Q: What does r2SCAN+rVV10 with HSE06 band edges give for cubic CdS (110) on rhombohedral BaTiO3 (11-20)?
A: The valence band offset (CdS relative to BaTiO3) is 1.36 eV and the conduction band offset (CdS relative to BaTiO3) is -0.199 eV.

Q: What does r2SCAN+rVV10 give for P63/mmc MoS2(0001) on R-3 CaPdF6(01-12)?
A: The work of separation W_sep is 0.197 J/m2, the shortest interfacial contact distance is 2.73 Å and the interface dipole is -0.656 eV.